Calculated properties

Crystal, Symmetry, System, Theory, Remark, Result
CNTi₂, No. 12, "(010) slab, 6.0 Å film", PBE, -, work function Φ 3.31 eV
BiSbSnTe₄, No. 160, "isolated sheet, 2 layers", HSE06, doubtful, ionization potential 5.04 eV
ordered KBr₀.₇₅Cl₀.₂₅, No. 229, -, PBEsol, -, average ε∞ 2.898; long-wavelength index of refraction (isotropic average) 1.702; birefringence Δn (ne − no) 0.000
RuCoGeSi, -, "(100) film, about 14 Å thick (on the ordered crystal's own axes), with Sn for the outermost Ge", PBEsol, -, ⟨dNN⟩ 2.341 angstrom; distance between the outermost atomic planes 13.55 angstrom; separation between a replacement atom and the closest atom in the rest of the thin film 2.551 angstrom
CoMn₂NiP₂, No. 31, "(100) slab, 6.8 Å film", PBEsol, -, magnetic moment per atom 0.97 Bohr magnetons per atom
chalcopyrite zinc tin antimonide, -, -, PET-MAD-S 1.6 (machine-learned potential), -, average volume per atom 31.4 Å3/atom
AgAuTi₆, No. 225, "neutral vacancy on the Ag sublattice, 32-atom cell", PBE, -, average DOS within approximately ±0.4 eV of the Fermi level 1.653 states/eV per atom
Ga5P2As3, Imm2, "(100) surface, 7.9 Å film", WC, -, ionization potential 5.03 eV
CdMg₅, No. 12, "(010) slab, 14.3 Å film", PET-OMAD-S (machine-learned potential), -, surface energy 0.76 J m-2
BiLa₂Sb, No. 166, "neutral Bi on the Sb site, 28-atom cell, from the pure elements", LDA, doubtful: it includes the strain energy of another functional's geometry, ΔEf 0.31 eV
Rh₃Si₂, No. 164, "(0001) slab, 5.0 Å film", PBEsol, -, surface energy 1.90 J m-2
Al₃BiGaSb₃, No. 25, -, PBEsol, -, longitudinal acoustic velocity (polycrystalline average) 4.169 km s⁻¹; polycrystalline shear wave velocity 2.346 km s⁻¹; elastic Debye temperature θD 250.8 K